Simulation summary

IrFe3Sc2 (space group No. 166) | LDA | mean density of states in a window of roughly ±0.4 eV centred on EF 0.919 states/eV per atom | spin polarization P close to the Fermi level -12.81 % | highest spin magnetic moment among all atomic sites 2.038 μB
blue gold (In2Au) | WC (remark: doubtful) | mean density of states in a window of roughly ±0.4 eV centred on EF 0.311 states/eV per atom
AuPt9Nb2 (space group No. 123) | rev-vdW-DF2 | mean density of states in a window of roughly ±0.4 eV centred on EF 0.512 states/eV per atom
CoRaTeO6 (space group No. 149), neutral O interstitial (O_i), periodic cell with 27 atoms | mBEEF | mean density of states in a window of roughly ±0.4 eV centred on EF 0.199 states/eV per atom | spin polarization P close to the Fermi level -89.81 % | net μ_spin per cell 5 μB | highest spin magnetic moment among all atomic sites 1.206 μB
Al3Ag2Ca2 (space group No. 12), substitutional Zn on the Ag site (Zn_Ag), site fraction 1/12 | r²SCAN | mean density of states in a window of roughly ±0.4 eV centred on EF 0.438 states/eV per atom
Ni3Pt13 (space group No. 38) | HISS (remark: doubtful: the run may have ended in a false, metastable or unconverged electronic or spin state) | mean density of states in a window of roughly ±0.4 eV centred on EF 0.508 states/eV per atom | spin polarization P close to the Fermi level -20.13 % | highest spin magnetic moment among all atomic sites 1.519 μB
NbTi2HfN4 (space group No. 65) | HSE | mean density of states in a window of roughly ±0.4 eV centred on EF 0.328 states/eV per atom
ZrSiP2 (space group No. 6), substitutional Sn on the Si site (Sn_Si), 14.3% Sn substitution | HSE | mean density of states in a window of roughly ±0.4 eV centred on EF 0.048 states/eV per atom
Pt2Mo3W3 (space group No. 99), substitutional Ti on the W site (Ti_W) (next to 2 Mo, 4 Pt and 6 W), site fraction 1/12 | GGA-PBEsol | mean density of states in a window of roughly ±0.4 eV centred on EF 0.846 states/eV per atom
RuPdFe2Nb12 (space group No. 202) | r²SCAN | mean density of states in a window of roughly ±0.4 eV centred on EF 0.759 states/eV per atom | ΔE_mix vs. Pm-3 Nb6FeRu and Pm-3 Nb6FePd -8.917 meV/atom
Sn3Ta2Se10 (space group No. 2), substitutional In on the Sn site (In_Sn) (site 1 of 2), site fraction 1/6 | r²SCAN+D3(BJ) | mean density of states in a window of roughly ±0.4 eV centred on EF 0.257 states/eV per atom
VMo3Se8 (space group No. 187), neutral missing Se atom (Va_Se) (site 4 of 4), periodic cell with 36 atoms | rVV10 | mean density of states in a window of roughly ±0.4 eV centred on EF 0.230 states/eV per atom | spin polarization P close to the Fermi level -20.47 % | net μ_spin per cell 2.733 μB | highest spin magnetic moment among all atomic sites 0.902 μB
calcium iridate (space group No. 182), substitutional Pt on the Ir site (Pt_Ir), site fraction 1/6 | LDA | mean density of states in a window of roughly ±0.4 eV centred on EF 0.387 states/eV per atom
PtSn2TiS8 (space group No. 10), neutral S antisite on the Sn site (S_Sn) (site 1 of 2), periodic cell with 24 atoms | HSE06+D3(BJ) | mean density of states in a window of roughly ±0.4 eV centred on EF 0.107 states/eV per atom
Mo3Se3I (space group No. 148), neutral missing Mo atom (V_Mo), periodic cell with 28 atoms | HISS (remark: doubtful: the average over energy may be far from the value at the Fermi level itself, and can even change the other way) | mean density of states in a window of roughly ±0.4 eV centred on EF 0.160 states/eV per atom
MoTa4Si3C8 (space group No. 156), substitutional B on the C site (B_C) (site 4 of 8), site fraction 1/24 | GGA-PBEsol | mean density of states in a window of roughly ±0.4 eV centred on EF 0.411 states/eV per atom